## interstitial Si near the interface of HfO2/SiO2 on Si(001), 2.6 Å into the amorphous SiO2 from interface 1, the upper (001) face of Si against SiO2, bonded to 2 O at charge +2, bonded to 1 O + 2 Si at charge -2, Fermi level at the VBM of Si, against Si
HSE06 results
remark: one site in one model; includes a wider rearrangement of the stack; the defect moves or rebonds away from this site; not checked against measurements
E^f (q = 0): 1.97 eV
E^f (q = -1): 3.25 eV

## HfSiO4 in the amorphous state, reaction Si-O + H2S → Si-SH + H-O of one molecule with one Si-O bond, initial state with the molecule next to one representative site: d(Si–O) = 1.62 Å, ∠Si–O–Si = 138°, attacked Si neighbors 4 O, leaving O neighbors 2 Si
r2SCAN+rVV10 results
remark: a learned potential made the glass
interatomic distance from the attacked Si center to the leaving-group O: 1.62 Å
internuclear distance r between the attacked silicon and the sulfur of the attacking molecule: 4.18 Å
separation of the migrating hydrogen from the molecule-derived sulfur: 1.33 Å
d(O_leaving–H_transferred): 2.69 Å

## the aqueous cleavage of the Si-N bond of Si(NH2)3-NH2 (a cluster model of silicon nitride) by F⁻, no further explicit waters, etchant at 1 mol/L, associative path
PBE0-D3(BJ)/SMD//B3LYP-D4 results
remark: this method missed its lab check; the change with temperature is unreliable; with so few waters the barrier may be far off; ωB97M-V's Si-N barriers are far below those from measured etch rates
log10 of the pseudo-first-order Eyring rate constant per bond in s⁻¹ at 80 °C and 1 mol/L etchant: -3.8

## reaction cyclo[CH2CHCHCHCHCH]* → C6H6* + H* on Si/Ti-terminated C54-TiSi2(131) (axes a < b < c)
harmonic transition-state theory on optB88-vdW//rev-vdW-DF2 results
remark: the same calculation in rev-vdW-DF2 missed its lab check on barriers
log10 of the forward rate constant in s⁻¹ at 200 °C: 7.1
log10 of the forward rate constant in s⁻¹ at 300 °C: 8.2
log10 of the forward rate constant in s⁻¹ at 400 °C: 9.0
log10 of the reverse rate coefficient in s⁻¹ per surface site at 300 °C, for unit coverages of the reacting species: 2.9

## H2O(a) + I(a) → HI(a) + OH(a) step on the Si termination of HfSi(210) (axis lengths b < c < a)
rev-vdW-DF2 results
remark: not checked against measurements
reaction energy relative to isolated adsorbed species, without coadsorbate interactions: 0.77 eV

## half-monolayer O on Mo(110), (2×1) structure with O in threefold-coordinated hollow sites, one impact of a neutral 25 eV Xe atom, incident along the normal, on a line that passes 0.97 Å from Mo 0.1 Å below the top and 1.70 Å from Mo at the top, slab at 0 K
PBEsol molecular dynamics results
remark: not checked against measurements; one trajectory, not a mean
Xe projectile depth at deepest penetration (from the topmost host atom, positive downward): -0.97 Å
largest energy transferred to a single slab atom: 10.01 eV

## GeSe2 in the amorphous state, reaction Se-Se + CH3OH → Se-OCH3 + H-Se of one molecule with one Se-Se bond, at one 2.31 Å bond picked for a low product, with the attacked Se bonded to 1 Se and 1 Ge, and the leaving Se to 1 Se and 1 Ge at an angle of 108° to the bond
r2SCAN+rVV10 results
remark: a learned potential made the glass; the highest of 2 saddles
zero-point energy correction to the transition-state energy relative to the free gas and the empty glass: -0.08 eV

## anatase TiO2 with 3 Sc for Ti and 1 interstitial Sc in 12 formula units, lowest arrangement found, stress-free, space group P1, the ideal anatase cell's axes a ≤ b
LDA results
remark: the same calculation in r2SCAN+rVV10 missed its lab check; the cell is polar, so this may be a frozen ferroelectric's response
Δε_soft/ε_ion along c: 0.17

## Pd(111) with one Pd atom 4.5 Å below the surface replaced by Sc
RPBE on rescaled rev-vdW-DF2 geometries results
remark: the same calculation in rev-vdW-DF2 missed its lab check on pure metals
Sc_Pd defect formation energy with chemical potentials from solid Sc and solid Pd: -3.66 eV

## amorphous SiO2 sandwiched between TiN(001) electrodes with 1.7 additional O atoms/nm², Si atom (bonded to 2 O at 1.66 to 1.75 Å, 1 N at 1.90 Å and 1 Ti at 2.57 Å; 3.4 Å from the defect's centre; 2.0 Å into the amorphous SiO2 from the electrode's outer plane) at F on O's site (2.0 Å into the amorphous SiO2 from the electrode's outer plane) in a stack
PBEsol ΔSCF on r2SCAN geometries results
remark: atoms' shifts narrowly missed their lab check; one small model of the interface; the oxide's binding energies are probably too high
Si 2p CEBE (zero at E_F, scale calibrated to one measured line): 101.42 eV

## short-circuited RuO2(100)/Hf0.5Zr0.5O2(001)/RuO2(100) capacitor with a polar Pca2_1 film and O-terminated electrodes, 8 cation planes thick, ordered alloy, rutile RuO2 strained to fit the film, abrupt single-domain model, polarization counted from cubic fluorite, with 1 O added for each outermost cation at its top interface
r2SCAN+rVV10 results
remark: not checked against measurements; carriers spilled into the film in r2SCAN+rVV10, so barriers and fields reflect a pinned band edge, not the interface
first-order estimate of the voltage applied to the top electrode for equal stability of both polarities: 0.85 V

## thermal ALD of Ni on Ni(111) from Ni(Me-amd)2, then O2, then H2, doses: 10 Pa for 2 s then 100 Pa for 10 s then 100 Pa for 10 s, with 5 s purges, Me-amd: N,N'-dimethylacetamidinate
a mean-field microkinetic model on r2SCAN+rVV10//rev-vdW-DF2 (worse than guessing on published processes) results
remark: this model missed its lab check; the model has no sink for the precursor's carbon, so any that stays limits growth; self-limited growth
net areal density of Ni atoms added per cycle at 200 °C: 1.3 atoms/nm²
net areal density of Ni atoms added per cycle at 300 °C: 1.4 atoms/nm²
net areal density of Ni atoms added per cycle at 400 °C: 2.3 atoms/nm²

## RuTi (Pm-3m, cubic), Ir replacing Ti
r²SCAN results
remark: not checked against measurements
defect formation energy of dissolved Ir, chemical potentials fixed by bulk Ir and bulk Ti: 2.73 eV

## elementary step H2O2* → OOH* + H* on CH2CHCH2-covered Ir(111) with 2.9 preadsorbed CH2CHCH2 per nm², 1.03 nm² of surface per periodic cell
rev-vdW-DF2 results
remark: this method missed its lab check on clean surfaces' barriers; it binds differently on the clean surface
change in transition-state energy from the clean surface, with both energies relative to the gas: -0.04 eV

## bare Cu(111), surface Cu atom (bonded to 9 Cu, and to As of the adsorbate; 0.1 Å above the adsorbate-free surface's top heavy atom) beside intact adsorbed AsMe3, coverage 1.14 per nm²
r2SCAN ΔSCF on r2SCAN+rVV10 geometries results
remark: its lab check passed, but had no case like this
binding energy of the Cu 2p3/2 photoemission line (zero at the Fermi level, calibrated using one measured line): 933.01 eV
ΔBE(Cu 2p3/2) vs. the substrate peak: 0.20 eV
ΔBE_initial(Cu 2p3/2) vs. substrate peak: 0.34 eV
final-state (screening) contribution to the Cu 2p3/2 binding energy shift from the substrate line: -0.14 eV

## gas-phase dissociation VCp(OH)⁻ → VCp⁻ + OH
ωB97M-V//ωB97X-D3(BJ) results
remark: not checked against measurements; a ground state's spin is unsure; the ion is at best metastable
dissociation energy at 0 K: 4.80 eV